First-principles data

Crystal	Symmetry	Case	Method	Result
orthorhombic Y<sub>2</sub>TiO<sub>5</sub>	Pnma, orthorhombic	Ti antisite on the Y site, 4c site at fractional coordinates (0.14, 0.25, 0.56), growth optimized for forming this defect	r2SCAN with HSE06 band edges	defect formation energy at mid-gap 0.17 eV
Y<sub>5</sub>Au<sub>2</sub>Si<sub>2</sub>	Cmce, orthorhombic	-	r2SCAN	gold electric field gradient (V<sub>zz</sub>) -19.8 ×10²¹ V/m²; quadrupole asymmetry parameter for gold 0.49; abs(C<sub>Q</sub>) for Au 262 MHz; highest pure quadrupole resonance frequency of gold 136 MHz
FeSi4P4	P1	-	r2SCAN	P a-axis RMS displacement at 298 K 0.064 angstrom; square root of the b-axis mean-square displacement of P at 298 K 0.064 angstrom; r.m.s. amplitude of thermal vibration of P along the c-axis at T = 298 K 0.064 angstrom
Sr<sub>5</sub>P<sub>3</sub>F	P6<sub>3</sub>/mcm, hexagonal	electron transport	HSE06 + SOC	maximum S²σ/τ at room temperature 15 ×10¹⁰ W/(m K² s); maximum S²σ/τ at 600 K 26 ×10¹⁰ W/(m K² s); maximum S²σ/τ at 900 K 37 ×10¹⁰ W/(m K² s)